Relaxed structures from a DFT study of B on Ga's site next to Te on As's site in GaAs (F-43m)

They can include metastable forms, forms that only their symmetry keeps from distorting, and reference structures, such as a clean host or a free molecule. Many lattices were held, and may come from another functional. Learned potentials proposed many of the starting structures, and made any amorphous part.

A supercell with the defect (31 As, 1 B, 31 Ga and 1 Te atoms, charge +1), relaxed in r2SCAN:
64
Lattice="0 0 -11.3358 11.3362 0 0 0 -11.3362 0" pbc="T T T"
Ga 8.506 -8.507 -11.331
Ga 5.679 -5.68 -11.317
As 1.402 -9.906 -9.932
As 7.081 -9.918 -9.92
As 4.243 -7.058 -9.885
As 9.917 -7.082 -9.921
As 1.433 -4.281 -9.936
As 7.058 -4.243 -9.886
As 4.28 -1.433 -9.937
As 9.907 -1.403 -9.931
Ga 2.952 -11.243 -8.594
Ga 11.244 -2.952 -8.594
Ga -0.001 -8.484 -8.502
Ga 5.678 -8.484 -8.504
Ga 8.484 -5.678 -8.504
Ga 8.484 0 -8.502
Ga 2.827 -5.626 -8.431
Ga 5.625 -2.828 -8.432
As 4.28 -9.901 -7.068
As 9.906 -9.906 -7.099
As 1.425 -7.097 -7.076
As 7.058 -7.058 -7.075
As 9.901 -4.281 -7.068
As 7.096 -1.427 -7.077
As 4.131 -4.131 -6.909
Te 1.571 -1.57 -6.931
Ga 2.843 -8.495 -5.658
Ga 8.483 -8.482 -5.657
Ga 0.07 -5.625 -5.674
Ga 8.495 -2.844 -5.658
Ga 5.626 -0.071 -5.675
Ga 5.641 -5.641 -5.639
Ga 11.243 -11.243 -5.55
B 2.955 -2.954 -5.547
As 1.594 -4.131 -4.371
As 4.131 -1.593 -4.37
As 7.058 -9.953 -4.26
As 9.952 -7.058 -4.259
As 1.433 -9.901 -4.221
As 4.267 -7.1 -4.235
As 7.1 -4.267 -4.235
As 9.901 -1.433 -4.221
Ga 2.862 -5.642 -2.86
Ga 5.642 -2.863 -2.86
Ga 0.07 -2.828 -2.877
Ga 2.827 -0.071 -2.875
Ga 8.484 -11.334 -2.823
Ga 5.678 -8.522 -2.823
Ga 11.334 -8.484 -2.823
Ga 8.52 -5.68 -2.822
As 4.242 -9.953 -1.444
As 9.917 -9.918 -1.42
As 1.426 -7.058 -1.443
As 7.093 -7.095 -1.408
As 4.267 -4.267 -1.402
As 9.952 -4.243 -1.444
As 1.425 -1.427 -1.405
As 7.058 -1.427 -1.444
Ga 5.678 -11.334 -0.018
Ga 2.845 -8.483 -0.019
Ga 11.333 -5.678 -0.018
Ga 2.843 -2.844 -0.007
Ga 8.483 -2.845 -0.019
Ga -0.001 0 -0.017

A supercell with the defect (31 As, 1 B, 31 Ga and 1 Te atoms, charge +1), relaxed in HSE06:
64
Lattice="0 0 -11.3358 11.3362 0 0 0 -11.3362 0" pbc="T T T"
Ga 8.505 -8.505 -11.332
Ga 5.677 -5.678 -11.316
As 1.404 -9.909 -9.929
As 7.081 -9.917 -9.921
As 4.241 -7.058 -9.884
As 9.917 -7.082 -9.921
As 1.435 -4.28 -9.935
As 7.057 -4.242 -9.885
As 4.28 -1.435 -9.936
As 9.909 -1.404 -9.928
Ga 2.953 -11.248 -8.591
Ga 11.248 -2.953 -8.591
Ga 0 -8.486 -8.501
Ga 5.678 -8.485 -8.503
Ga 8.485 -5.678 -8.504
Ga 8.486 0 -8.502
Ga 2.828 -5.625 -8.428
Ga 5.625 -2.829 -8.428
As 4.279 -9.902 -7.067
As 9.909 -9.91 -7.098
As 1.424 -7.096 -7.075
As 7.057 -7.057 -7.076
As 9.902 -4.28 -7.068
As 7.095 -1.425 -7.077
As 4.124 -4.125 -6.905
Te 1.58 -1.579 -6.923
Ga 2.842 -8.496 -5.659
Ga 8.484 -8.484 -5.658
Ga 0.071 -5.624 -5.672
Ga 8.495 -2.842 -5.66
Ga 5.625 -0.072 -5.672
Ga 5.64 -5.64 -5.64
B 2.951 -2.95 -5.552
Ga 11.248 -11.248 -5.549
As 1.597 -4.124 -4.378
As 4.124 -1.597 -4.377
As 7.057 -9.953 -4.26
As 9.952 -7.058 -4.259
As 1.434 -9.902 -4.222
As 4.266 -7.1 -4.236
As 7.1 -4.266 -4.236
As 9.902 -1.434 -4.223
Ga 2.861 -5.639 -2.863
Ga 5.639 -2.862 -2.863
Ga 0.071 -2.829 -2.878
Ga 2.827 -0.073 -2.877
Ga 8.485 -11.334 -2.824
Ga 5.677 -8.522 -2.823
Ga 11.334 -8.485 -2.824
Ga 8.52 -5.678 -2.823
As 4.24 -9.954 -1.444
As 9.917 -9.917 -1.42
As 1.427 -7.057 -1.445
As 7.091 -7.093 -1.409
As 4.265 -4.266 -1.403
As 9.953 -4.242 -1.445
As 1.424 -1.426 -1.406
As 7.057 -1.427 -1.445
Ga 5.678 -11.335 -0.017
Ga 2.844 -8.484 -0.018
Ga 11.334 -5.678 -0.017
Ga 2.842 -2.843 -0.006
Ga 8.484 -2.844 -0.018
Ga 0 0 -0.015

A supercell with the defect (31 As, 1 B, 31 Ga and 1 Te atoms, charge +1), relaxed in PBEsol:
64
Lattice="0 0 -11.3358 11.3362 0 0 0 -11.3362 0" pbc="T T T"
Ga 8.505 -8.506 -11.332
Ga 5.678 -5.679 -11.315
As 1.401 -9.907 -9.931
As 7.08 -9.917 -9.922
As 4.24 -7.057 -9.884
As 9.916 -7.08 -9.922
As 1.435 -4.281 -9.936
As 7.056 -4.241 -9.884
As 4.281 -1.436 -9.936
As 9.907 -1.401 -9.931
Ga 2.951 -11.247 -8.591
Ga 11.247 -2.951 -8.59
Ga 5.676 -8.486 -8.504
Ga 11.335 -8.484 -8.503
Ga 8.486 -5.676 -8.504
Ga 8.484 0.001 -8.502
Ga 2.828 -5.624 -8.426
Ga 5.623 -2.83 -8.427
As 4.281 -9.902 -7.067
As 9.906 -9.907 -7.101
As 1.425 -7.098 -7.076
As 7.056 -7.056 -7.077
As 9.902 -4.281 -7.066
As 7.097 -1.426 -7.077
As 4.125 -4.126 -6.903
Te 1.581 -1.581 -6.92
Ga 2.843 -8.497 -5.659
Ga 8.483 -8.483 -5.658
Ga 0.074 -5.624 -5.672
Ga 8.497 -2.843 -5.658
Ga 5.623 -0.075 -5.673
Ga 11.247 -11.247 -5.551
Ga 5.64 -5.64 -5.641
B 2.95 -2.95 -5.551
As 1.598 -4.126 -4.376
As 4.125 -1.598 -4.375
As 7.056 -9.954 -4.262
As 9.953 -7.057 -4.26
As 1.435 -9.902 -4.221
As 4.267 -7.101 -4.235
As 7.1 -4.267 -4.235
As 9.902 -1.435 -4.221
Ga 2.861 -5.64 -2.862
Ga 5.64 -2.861 -2.861
Ga 0.074 -2.83 -2.878
Ga 2.828 -0.075 -2.878
Ga 8.485 -11.334 -2.826
Ga 5.678 -8.523 -2.823
Ga 11.334 -8.486 -2.825
Ga 8.521 -5.679 -2.822
As 4.239 -9.954 -1.445
As 9.916 -9.917 -1.421
As 1.425 -7.056 -1.446
As 7.091 -7.093 -1.409
As 4.267 -4.267 -1.401
As 9.953 -4.241 -1.445
As 1.425 -1.426 -1.404
As 7.056 -1.425 -1.446
Ga 5.676 -11.334 -0.016
Ga 2.844 -8.483 -0.019
Ga 11.334 -5.676 -0.016
Ga 2.843 -2.843 -0.005
Ga 8.483 -2.844 -0.019
Ga 11.335 0.001 -0.017

A supercell with the defect (31 As, 1 B, 31 Ga and 1 Te atoms, charge +1), relaxed in RPBE:
64
Lattice="0 0 -11.3358 11.3362 0 0 0 -11.3362 0" pbc="T T T"
Ga 8.505 -8.505 -11.333
Ga 5.679 -5.679 -11.312
As 1.4 -9.907 -9.931
As 7.077 -9.915 -9.923
As 4.237 -7.057 -9.882
As 9.914 -7.077 -9.924
As 1.438 -4.281 -9.934
As 7.056 -4.237 -9.882
As 4.281 -1.438 -9.933
As 9.907 -1.4 -9.931
Ga 2.948 -11.248 -8.59
Ga 11.248 -2.948 -8.589
Ga 8.482 -11.333 -8.504
Ga 5.674 -8.485 -8.503
Ga 11.333 -8.482 -8.504
Ga 8.485 -5.675 -8.503
Ga 2.831 -5.622 -8.423
Ga 5.622 -2.832 -8.423
As 4.281 -9.905 -7.064
As 9.906 -9.907 -7.103
As 1.425 -7.099 -7.075
As 7.055 -7.056 -7.076
As 9.904 -4.282 -7.064
As 7.099 -1.426 -7.076
As 4.122 -4.122 -6.9
Te 1.582 -1.582 -6.92
Ga 2.844 -8.497 -5.658
Ga 8.482 -8.483 -5.658
Ga 0.078 -5.622 -5.669
Ga 8.498 -2.844 -5.658
Ga 5.622 -0.079 -5.67
Ga 11.248 -11.248 -5.554
Ga 5.638 -5.639 -5.641
B 2.946 -2.947 -5.555
As 1.602 -4.123 -4.38
As 4.122 -1.602 -4.38
As 7.057 -9.956 -4.264
As 9.955 -7.057 -4.263
As 1.437 -9.904 -4.22
As 4.267 -7.102 -4.234
As 7.102 -4.268 -4.235
As 9.904 -1.437 -4.22
Ga 2.86 -5.639 -2.863
Ga 5.638 -2.861 -2.864
Ga 0.078 -2.832 -2.88
Ga 2.831 -0.079 -2.88
Ga 8.486 -11.334 -2.827
Ga 5.679 -8.526 -2.822
Ga 11.334 -8.486 -2.827
Ga 8.523 -5.68 -2.821
As 4.237 -9.957 -1.445
As 9.916 -9.916 -1.422
As 1.425 -7.056 -1.446
As 7.091 -7.094 -1.409
As 4.268 -4.268 -1.4
As 9.955 -4.238 -1.446
As 1.425 -1.427 -1.403
As 7.055 -1.426 -1.447
Ga 5.675 -11.335 -0.017
Ga 11.335 -11.335 -0.019
Ga 2.844 -8.483 -0.019
Ga 11.334 -5.674 -0.017
Ga 2.844 -2.844 -0.005
Ga 8.482 -2.843 -0.019
